NbW8 (I4/mmm), (100) surface plane, 19.0 Å thin film
functional: r2SCAN meta-GGA
mean density of states in a window of roughly ±0.2 eV centred on EF: 0.571 states/eV per atom

Mn4Co8ZnIn3 (Pm-3m)
functional: r2SCAN meta-GGA
remark: doubtful
bulk modulus K: 132 GPa